{"formula": "orthorhombic Ag2NiGaF7", "sg": "Imma", "xc": "r2SCAN+U", "nickel electric field gradient (Vzz) [×10²¹ V/m²]": -2.57, "quadrupole asymmetry parameter for nickel": 0.05, "absolute value of eQV_zz/h at the nickel nucleus [MHz]": 10.1, "highest NQR transition frequency for Ni [MHz]": 5.03, "gallium electric field gradient (Vzz) [×10²¹ V/m²]": 1.38, "quadrupole asymmetry parameter for gallium": 0.32}
{"formula": "spodumene (LiAlSi2O6)", "xc": "r2SCAN", "lithium electric field gradient (Vzz) [×10²¹ V/m²]": -0.081, "quadrupole asymmetry parameter for lithium": 0.94, "absolute value of eQV_zz/h at the lithium nucleus [MHz]": 0.078, "highest NQR transition frequency for Li [MHz]": 0.045, "aluminum electric field gradient (Vzz) [×10²¹ V/m²]": 0.76, "quadrupole asymmetry parameter for aluminum": 0.95}
{"formula": "Li4Y3ScS8", "sg": "R-3m", "xc": "r2SCAN", "yttrium electric field gradient (Vzz) [×10²¹ V/m²]": 1.49, "quadrupole asymmetry parameter for yttrium": 0.08, "scandium electric field gradient (Vzz) [×10²¹ V/m²]": 0.055, "quadrupole asymmetry parameter for scandium": 0.00, "absolute value of eQV_zz/h at the scandium nucleus [MHz]": 0.294, "highest NQR transition frequency for Sc [MHz]": 0.063}
{"formula": "orthorhombic LaPdSnGe", "sg": "Cmcm", "xc": "r2SCAN", "lanthanum electric field gradient (Vzz) [×10²¹ V/m²]": 3.58, "quadrupole asymmetry parameter for lanthanum": 0.66, "absolute value of eQV_zz/h at the lanthanum nucleus [MHz]": 17.8, "highest NQR transition frequency for La [MHz]": 3.64, "tin electric field gradient (Vzz) [×10²¹ V/m²]": 8.02, "quadrupole asymmetry parameter for tin": 0.20}
{"formula": "triclinic C2H6K3O8P", "sg": "P-1", "xc": "r2SCAN+rVV10", "phosphorus electric field gradient (Vzz) [×10²¹ V/m²]": 5.89, "quadrupole asymmetry parameter for phosphorus": 0.14}
{"formula": "cubic Ca4Bi3", "sg": "I-43d", "xc": "r2SCAN+rVV10", "calcium electric field gradient (Vzz) [×10²¹ V/m²]": -0.51, "quadrupole asymmetry parameter for calcium": 0.00, "absolute value of eQV_zz/h at the calcium nucleus [MHz]": 0.506, "highest NQR transition frequency for Ca [MHz]": 0.109, "bismuth electric field gradient (Vzz) [×10²¹ V/m²]": 11.7, "quadrupole asymmetry parameter for bismuth": 0.00}
{"formula": "monoclinic Y2MgRh2", "sg": "C2/c", "xc": "r2SCAN", "yttrium electric field gradient (Vzz) [×10²¹ V/m²]": 5.30, "quadrupole asymmetry parameter for yttrium": 0.77, "magnesium electric field gradient (Vzz) [×10²¹ V/m²]": -2.29, "quadrupole asymmetry parameter for magnesium": 0.25, "absolute value of eQV_zz/h at the magnesium nucleus [MHz]": 11.0, "highest NQR transition frequency for Mg [MHz]": 3.26}
{"formula": "orthorhombic Rb2PtTe2", "sg": "Immm", "xc": "r2SCAN+rVV10", "rubidium electric field gradient (Vzz) [×10²¹ V/m²]": 3.32, "quadrupole asymmetry parameter for rubidium": 0.68, "absolute value of eQV_zz/h at the rubidium nucleus [MHz]": 10.7, "highest NQR transition frequency for Rb [MHz]": 5.75, "tellurium electric field gradient (Vzz) [×10²¹ V/m²]": -33.4, "quadrupole asymmetry parameter for tellurium": 0.30}
{"formula": "tetragonal Sr2ScRh4Sn3", "sg": "P-4m2", "xc": "r2SCAN", "strontium electric field gradient (Vzz) [×10²¹ V/m²]": 1.54, "quadrupole asymmetry parameter for strontium": 0.52, "absolute value of eQV_zz/h at the strontium nucleus [MHz]": 11.3, "highest NQR transition frequency for Sr [MHz]": 1.85, "scandium electric field gradient (Vzz) [×10²¹ V/m²]": 2.87, "quadrupole asymmetry parameter for scandium": 0.00}
{"formula": "orthorhombic SrNi2Ga3", "sg": "Cmcm", "xc": "r2SCAN", "strontium electric field gradient (Vzz) [×10²¹ V/m²]": -4.99, "quadrupole asymmetry parameter for strontium": 0.25, "absolute value of eQV_zz/h at the strontium nucleus [MHz]": 36.8, "highest NQR transition frequency for Sr [MHz]": 6.10, "nickel electric field gradient (Vzz) [×10²¹ V/m²]": 1.80, "quadrupole asymmetry parameter for nickel": 0.45}
{"formula": "FrHBrCl", "sg": "Pm", "xc": "r2SCAN+rVV10", "francium electric field gradient (Vzz) [×10²¹ V/m²]": 9.14, "quadrupole asymmetry parameter for francium": 0.37, "hydrogen electric field gradient (Vzz) [×10²¹ V/m²]": 0.91, "quadrupole asymmetry parameter for hydrogen": 0.01, "absolute value of eQV_zz/h at the hydrogen nucleus [MHz]": 0.063, "highest NQR transition frequency for H [MHz]": 0.047}
{"formula": "BaSrAl2Si2", "sg": "P-3m1", "xc": "r2SCAN", "barium electric field gradient (Vzz) [×10²¹ V/m²]": -2.36, "quadrupole asymmetry parameter for barium": 0.00, "absolute value of eQV_zz/h at the barium nucleus [MHz]": 13.5, "highest NQR transition frequency for Ba [MHz]": 6.74, "strontium electric field gradient (Vzz) [×10²¹ V/m²]": 0.56, "quadrupole asymmetry parameter for strontium": 0.00}
{"formula": "trigonal IrSeCl", "sg": "P3m1", "xc": "r2SCAN+rVV10", "selenium electric field gradient (Vzz) [×10²¹ V/m²]": -21.0, "quadrupole asymmetry parameter for selenium": 0.00, "chlorine electric field gradient (Vzz) [×10²¹ V/m²]": 0.63, "quadrupole asymmetry parameter for chlorine": 0.00, "absolute value of eQV_zz/h at the chlorine nucleus [MHz]": 1.24, "highest NQR transition frequency for Cl [MHz]": 0.621}
{"formula": "Sr2GaBiP", "sg": "P21/m", "xc": "r2SCAN+rVV10", "gallium electric field gradient (Vzz) [×10²¹ V/m²]": -7.39, "quadrupole asymmetry parameter for gallium": 0.09, "absolute value of eQV_zz/h at the gallium nucleus [MHz]": 30.6, "highest NQR transition frequency for Ga [MHz]": 15.3, "bismuth electric field gradient (Vzz) [×10²¹ V/m²]": -40.0, "quadrupole asymmetry parameter for bismuth": 0.57}
{"formula": "monoclinic La2PdAl2", "sg": "C2/m", "xc": "r2SCAN", "palladium electric field gradient (Vzz) [×10²¹ V/m²]": 2.82, "quadrupole asymmetry parameter for palladium": 0.65, "absolute value of eQV_zz/h at the palladium nucleus [MHz]": 45.0, "highest NQR transition frequency for Pd [MHz]": 12.6}
{"formula": "tetragonal Pd2NiAl", "sg": "I4/mmm", "xc": "r2SCAN", "palladium electric field gradient (Vzz) [×10²¹ V/m²]": 5.06, "quadrupole asymmetry parameter for palladium": 0.00, "absolute value of eQV_zz/h at the palladium nucleus [MHz]": 80.8, "highest NQR transition frequency for Pd [MHz]": 24.2, "nickel electric field gradient (Vzz) [×10²¹ V/m²]": 0.40, "quadrupole asymmetry parameter for nickel": 0.68}
{"formula": "monoclinic Mg8CuZn2", "sg": "C2/m", "xc": "r2SCAN", "copper electric field gradient (Vzz) [×10²¹ V/m²]": -0.99, "quadrupole asymmetry parameter for copper": 0.94, "absolute value of eQV_zz/h at the copper nucleus [MHz]": 5.28, "highest NQR transition frequency for Cu [MHz]": 3.00, "zinc electric field gradient (Vzz) [×10²¹ V/m²]": -1.61, "quadrupole asymmetry parameter for zinc": 0.90}
{"formula": "rhombohedral MnSn(BO3)2", "sg": "R-3", "xc": "r2SCAN+U", "manganese electric field gradient (Vzz) [×10²¹ V/m²]": -2.05, "quadrupole asymmetry parameter for manganese": 0.00, "absolute value of eQV_zz/h at the manganese nucleus [MHz]": 16.4, "highest NQR transition frequency for Mn [MHz]": 4.91, "tin electric field gradient (Vzz) [×10²¹ V/m²]": -1.73, "quadrupole asymmetry parameter for tin": 0.00}
{"formula": "monoclinic RbLiGaI3", "sg": "P21/m", "xc": "r2SCAN+rVV10", "rubidium electric field gradient (Vzz) [×10²¹ V/m²]": 0.99, "quadrupole asymmetry parameter for rubidium": 0.63, "absolute value of eQV_zz/h at the rubidium nucleus [MHz]": 3.20, "highest NQR transition frequency for Rb [MHz]": 1.70, "lithium electric field gradient (Vzz) [×10²¹ V/m²]": -0.039, "quadrupole asymmetry parameter for lithium": 0.68}
{"formula": "monoclinic Pd2SnGe", "sg": "P21/m", "xc": "r2SCAN", "tin electric field gradient (Vzz) [×10²¹ V/m²]": -8.43, "quadrupole asymmetry parameter for tin": 0.45, "germanium electric field gradient (Vzz) [×10²¹ V/m²]": -5.56, "quadrupole asymmetry parameter for germanium": 0.80, "absolute value of eQV_zz/h at the germanium nucleus [MHz]": 26.4, "highest NQR transition frequency for Ge [MHz]": 4.16}
{"formula": "monoclinic Ca2NiGa3", "sg": "Cm", "xc": "r2SCAN", "nickel electric field gradient (Vzz) [×10²¹ V/m²]": 1.78, "quadrupole asymmetry parameter for nickel": 0.01, "absolute value of eQV_zz/h at the nickel nucleus [MHz]": 6.99, "highest NQR transition frequency for Ni [MHz]": 3.49}
{"formula": "trigonal Ca2(CN2)F2", "sg": "P-3m1", "xc": "r2SCAN", "nitrogen electric field gradient (Vzz) [×10²¹ V/m²]": 1.53, "quadrupole asymmetry parameter for nitrogen": 0.00, "absolute value of eQV_zz/h at the nitrogen nucleus [MHz]": 0.754, "highest NQR transition frequency for N [MHz]": 0.565, "fluorine electric field gradient (Vzz) [×10²¹ V/m²]": -0.51, "quadrupole asymmetry parameter for fluorine": 0.00}
{"formula": "tetragonal CoNi4Rh4", "sg": "I4/mmm", "xc": "r2SCAN", "cobalt electric field gradient (Vzz) [×10²¹ V/m²]": -0.96, "quadrupole asymmetry parameter for cobalt": 0.00, "absolute value of eQV_zz/h at the cobalt nucleus [MHz]": 9.75, "highest NQR transition frequency for Co [MHz]": 2.09, "nickel electric field gradient (Vzz) [×10²¹ V/m²]": -0.59, "quadrupole asymmetry parameter for nickel": 0.31}
{"formula": "Zr3Cu2AuAl3", "sg": "P-62m", "xc": "r2SCAN", "zirconium electric field gradient (Vzz) [×10²¹ V/m²]": -8.66, "quadrupole asymmetry parameter for zirconium": 0.57, "absolute value of eQV_zz/h at the zirconium nucleus [MHz]": 36.9, "highest NQR transition frequency for Zr [MHz]": 10.5, "copper electric field gradient (Vzz) [×10²¹ V/m²]": -3.66, "quadrupole asymmetry parameter for copper": 0.00}